{"compound": "Q³ α-cristobalite SiO2(101) surface (4.9 SiOH nm⁻²)", "system": "band of the O-H stretch of OH bonded to Hf (the 3rd highest in wavenumber of 3 such; one mode per cell) at the reacting site after the step O-HfCl(OH)2* + H2O → O-Hf(OH)3* + HCl (earlier: HfCl4 binds at O-H and loses Cl as HCl, then H2O replaces the grafted group's Cl with OH, releasing HCl (twice)), 1.6 nm² cell", "method": "GGA-PBEsol", "remark": "such values missed their lab check in r2SCAN+rVV10; the product may have lower forms", "harmonic frequency [cm-1]": 3708}